crystal	system	method	remark	result
CH3C(ads) on Ru(10-15)	cell cross-section 1.35 nm^2	r2SCAN+rVV10//rev-vdW-DF2	-	E_form per adsorbate (mean, 0.7 nm⁻², reference states CH4(g), H2(g)) 1.02 eV; E_form per adsorbate (mean, 3.0 nm⁻², reference states CH4(g), H2(g)) 0.94 eV; E_form per adsorbate (mean, 4.4 nm⁻², reference states CH4(g), H2(g)) 0.99 eV; E_form per adsorbate (mean, 5.9 nm⁻², reference states CH4(g), H2(g)) 1.11 eV; E_form per adsorbate (mean, 7.4 nm⁻², reference states CH4(g), H2(g)) 1.23 eV; E_form per adsorbate (mean, 8.9 nm⁻², reference states CH4(g), H2(g)) 1.36 eV
an adlayer of N(CH3)2 on Si-terminated CoSi2(111)	1.12 nm² cell	rev-vdW-DF2	not checked against measurements	average formation energy per adsorbate at a coverage of 0.9 nm⁻², relative to gas-phase CH4, NH3 and H2 0.95 eV; average formation energy per adsorbate at a coverage of 1.8 nm⁻², relative to gas-phase CH4, NH3 and H2 1.00 eV; average formation energy per adsorbate at a coverage of 2.7 nm⁻², relative to gas-phase CH4, NH3 and H2 1.04 eV; average formation energy per adsorbate at a coverage of 3.6 nm⁻², relative to gas-phase CH4, NH3 and H2 1.08 eV; average formation energy per adsorbate at a coverage of 4.5 nm⁻², relative to gas-phase CH4, NH3 and H2 1.23 eV; average formation energy per adsorbate at a coverage of 5.4 nm⁻², relative to gas-phase CH4, NH3 and H2 1.45 eV
adlayer of NH2 on the Al-terminated (100) surface of RuAl	cell cross-section 1.07 nm^2	RPBE//rev-vdW-DF2	not checked against measurements	E_form per adsorbate (mean, 0.9 nm⁻², reference states NH3(g), H2(g)) -0.75 eV; E_form per adsorbate (mean, 3.7 nm⁻², reference states NH3(g), H2(g)) -0.68 eV; E_form per adsorbate (mean, 5.6 nm⁻², reference states NH3(g), H2(g)) -0.61 eV; E_form per adsorbate (mean, 7.4 nm⁻², reference states NH3(g), H2(g)) -0.54 eV; E_form per adsorbate (mean, 12.1 nm⁻², reference states NH3(g), H2(g)) -0.06 eV; E_form per adsorbate (mean, 14.9 nm⁻², reference states NH3(g), H2(g)) 0.42 eV
an adlayer of atomic Br on Si-terminated Mo5Si3(110)	1.01 nm² cell	optB88-vdW//rev-vdW-DF2	not checked against measurements; the surface itself rearranges	average formation energy per adsorbed species at 9.9 per square nanometre, relative to Br2 in the gas phase -1.28 eV
adlayer of MoCp on Si-terminated hexagonal MoSi2(10-11)	cell cross-section 1.78 nm^2	RPBE//rev-vdW-DF2	not checked against measurements; the surface itself rearranges	integral formation energy per adsorbate at 3.4 nm⁻², Mo(s)/CH4(g)/H2(g) references 6.03 eV; integral formation energy per adsorbate at 4.5 nm⁻², Mo(s)/CH4(g)/H2(g) references 6.88 eV
NH2(ads) layer on TiSi2(131) (C54 phase, Si/Ti-term., a < b < c)	cell cross-section 1.11 nm^2	r2SCAN+rVV10//rev-vdW-DF2	not checked against measurements; at best metastable in rev-vdW-DF2; lies above a mixture of thinner and denser layers in rev-vdW-DF2	E_form per adsorbate (mean, 13.6 nm⁻², reference states NH3(g), H2(g)) -0.33 eV
an adlayer of iPr-amd on Al-terminated θ-CuAl2(001)	1.83 nm² cell, iPr-amd: N,N'-diisopropylacetamidinate	r2SCAN+rVV10//rev-vdW-DF2	not checked against measurements	average formation energy per adsorbate at a coverage of 0.5 nm⁻², relative to gas-phase CH4, NH3 and H2 5.66 eV; average formation energy per adsorbate at a coverage of 1.1 nm⁻², relative to gas-phase CH4, NH3 and H2 5.65 eV; average formation energy per adsorbate at a coverage of 1.6 nm⁻², relative to gas-phase CH4, NH3 and H2 5.73 eV; average formation energy per adsorbate at a coverage of 2.2 nm⁻², relative to gas-phase CH4, NH3 and H2 6.30 eV
an adlayer of NiCp on Ni-terminated δ-Ni2Si(100) (axes b < a < c)	1.57 nm² cell	r2SCAN+rVV10//rev-vdW-DF2	not checked against measurements	integral formation energy per adsorbate at 5.7 nm⁻², Ni(s)/CH4(g)/H2(g) references 6.50 eV